Ba6Au3Sb2As (space group Immm) | PBE0-1/3 | calculated bandgap: 1.82 eV
K2PbHfSe4 (space group P2/m), K_Pb (q = 0) defect, 32-atom host supercell | SCAN+rVV10 (remark: doubtful) | net magnetic moment of the simulation cell (spin only): 0.497 Bohr magnetons | largest on-site spin moment: 0.035 Bohr magnetons
TiRhAs, (110) film, film thickness ~8 Å, plane indexed on the ordered lattice | HSE03 | calculated bandgap: 0.44 eV
TiVC (space group I-42d), (1 1 0) slab, t_film = 4.8 Å | DFT-r2SCAN | nearest-neighbor distance averaged over all atoms: 2.007 Å | vertical distance between the film's topmost and bottommost nuclei: 4.069 Å | closest atom–atom distance: 1.961 Å
K2MnF6 (space group Fm-3m), Sr substituting for K, 1 in 8 | SOGGA11 (remark: doubtful: it includes the strain energy of another functional's geometry) | ΔE_sub: -1.85 eV
Sc2InSe (space group P63/mmc), (11-20) slab, t_film = 3.6 Å | DFT-r2SCAN | DOS within ~0.2 eV of EF: 0.969 states/eV per atom
CaPdZn11 (space group P-1), V_Zn (q = 0) defect (site 4 of 7), 26 atoms per supercell, pure elements as reference | DFT-HSE06 (remark: doubtful: it includes the strain energy of another functional's geometry) | formation energy: 0.71 eV
MnPt3O8 (space group R-3m), sheet, 2-layer slab | DFT-HSE06 (remark: not the ground state) | E_vac − E_VBM: 8.44 eV
LaPTe, (010) film, ~8 Å thick, indexed on the ordered crystal's axes, outermost Te replaced by S | DFT-PBEsol | nearest-neighbor distance averaged over all atoms: 2.596 Å | vertical height h between the lowest and highest atoms: 6.319 Å | substituent–host nearest-neighbor distance in the film: 2.751 Å
Fe5Si (space group Cmmm), (0 1 0) slab, t_film = 5.9 Å | HSEsol | net spin moment: 2.28 μB per atom
Hf2InN (space group R3m), (11-20) surface, 9.6 Å film | DFT-r2SCAN | nearest-neighbor distance averaged over all atoms: 2.374 Å | vertical distance between the film's topmost and bottommost nuclei: 8.034 Å | closest atom–atom distance: 2.060 Å
Ca3Au2Zn9 (space group C2/m), V_Zn (q = 0) defect (9-fold site), 28-atom host supercell | HSEsol | DOS within ~0.4 eV of EF: 0.350 states/eV per atom